Calculated properties

[transition-state theory on rev-vdW-DF2//r2SCAN+rVV10] a-HfO2 with a surface OH coverage of 6.7 per nm², reaction Hf(NMe2)4 → HfC8H24N4(H)* (in which the surface's O-H bond parts, with what it took from the surface in brackets; Hf(NMe2)4 = tetrakis(dimethylamido)hafnium) at a full inhibitor layer of butanoic acid (bound by nPrCOOH + OH* → C4H7O2* + H2O; 5.0 per nm²), 1.19 nm² surface unit cell, gas-phase pressure of 10 Pa (remark: not checked against measurements; a higher saddle may lie on the way; a product has no bond to the surface, and might desorb; a surface atom is drawn up, over an unknown barrier; an unconfirmed saddle; one patch of a glass that a learned potential made; the product can fall back, so it assumes a further step that takes 1 s; with estimated vibrations): log10 of the net rate per site in s⁻¹ at 150 °C, ignoring competing reactions = -52.4, log10 of the net rate per site in s⁻¹ at 250 °C, ignoring competing reactions = -46.4, log10 of the net rate per site in s⁻¹ at 350 °C, ignoring competing reactions = -42.3
[transition-state theory on optB88-vdW//r2SCAN+rVV10] (0001)-oriented Ru with a (2×2) superstructure of hcp-bound O (one O per four surface Ru atoms), HfCl4 adsorbed on a full inhibitor layer of butanethiol (bound by BuSH → C4H9S* + ½ H2; 5.7 per nm²), less one molecule per cell,, supercell area of 1.76 nm² (remark: not checked against measurements; the reference layer relaxed to a lower form; with estimated vibrations): log10 of the rate coefficient for molecular desorption in s⁻¹ at 150 °C = 11.7, log10 of the rate coefficient for molecular desorption in s⁻¹ at 250 °C = 12.7
[transition-state theory on HSE06-D3(BJ)//r2SCAN+rVV10] Si(100)-(2×1), with one H on each dimer atom, carrying the product of Si-H* + Ru(C6H6)(chd) → Si-Ru(C6H6)(chd·H)*, reaction Ru(C6H6)(chd·H)* + H2 → RuH(C6H6)* + chd·H2, 1.18 nm² cell, gas at 10 Pa (remark: not checked against measurements; a higher saddle may lie on the way; a lower path may exist; the saddle covers only part of the step): log10 of the net rate per site in s⁻¹ at 150 °C, ignoring competing reactions = -7.8, log10 of the net rate per site in s⁻¹ at 250 °C, ignoring competing reactions = -5.6, log10 of the net rate per site in s⁻¹ at 350 °C, ignoring competing reactions = -4.0, log10 of the net rate per site in s⁻¹ at 450 °C, ignoring competing reactions = -2.9
[transition-state theory on ωB97M-V//r2SCAN+rVV10] methyl-functionalized amorphous SiO2 (model of SiOCH) with 2.8 Si-CH3/nm² and 1.4 OH/nm², Si(NCO)4 adsorbed, 1.45 nm² surface unit cell, gas-phase pressure of 10 Pa (remark: not checked against measurements; one patch of a glass that a learned potential made; the slab may have a lower form): log10(equilibrium coverage) of the molecularly adsorbed species at 250 °C, as a fraction of sites and with reactions neglected = -6.9
[HSE06-D3(BJ)//r2SCAN+rVV10] amorphous Si3N4 with 4.3 NH2 and 4.3 NH per 100 Å² of surface, reaction N-H* + Si(NCO)4 → N-Si(NCO)3* + HNCO, supercell area of 1.16 nm² (remark: r2SCAN+rVV10 missed its lab check on barriers; its edge-sharing tetrahedra may be unusually reactive; one patch of a glass that a learned potential made; the slab has a lower form): activation energy from the adsorbed state = 0.42 eV, transition-state energy relative to the separated reactants = -0.66 eV
[RPBE//r2SCAN+rVV10] clean TiN(100), reaction C6H5S* + H2 → PhSH + H* at a full inhibitor layer of benzenethiol (bound by PhSH → C6H5S* + ½ H2; 2.8 per nm²), supercell area of 1.78 nm² (remark: r2SCAN+rVV10 missed its lab check on layers' densities and losses): activation energy from the adsorbed state = 0.85 eV, transition-state energy relative to the separated reactants = 0.93 eV, ΔE, separated reactants → adsorbed products = 0.88 eV
[r2SCAN+rVV10] bare Cu(111), reaction [C2H3O2]* + CoCp(CO)2 → [C2H3O2]Co(C5H5)(CO)* + CO (CoCp(CO)2 = dicarbonyl(cyclopentadienyl)cobalt) at a full inhibitor layer of acetic acid (bound by AcOH → C2H3O2* + ½ H2; 6.7 per nm²), 1.48 nm² cell (remark: its electronic state is in doubt): Co–O distance of the forming or breaking bond in the activated complex = 2.01 angstrom, Co–C distance of the forming or breaking bond in the activated complex = 2.11 angstrom
[transition-state theory on r2SCAN+rVV10] W(110) surface covered by half a monolayer of oxygen on triply coordinated sites in a (2×1) pattern, reaction Ru(tmm)(CO)3 → Ru(tmm)(CO)2* + CO* (Ru(tmm)(CO)3 = tricarbonyl(trimethylenemethane)ruthenium) at a full inhibitor layer of (dimethylamino)trimethylsilane (bound by SiMe3(NMe2) → SiC3H9* + C2H6N*; 1.2 per nm²), less one molecule per cell,, 1.70 nm² surface unit cell, gas-phase pressure of 10 Pa (remark: not checked against measurements; from a constrained structure, not a true saddle; other bonds change too; the product can fall back, so it assumes a further step that takes 1 s; the top may be a constrained point on the way into the layer; with estimated vibrations): log10 of the net rate per site in s⁻¹ at 150 °C, ignoring competing reactions = -6.2, log10 of the net rate per site in s⁻¹ at 250 °C, ignoring competing reactions = -8.0, log10 of the net rate per site in s⁻¹ at 350 °C, ignoring competing reactions = -9.1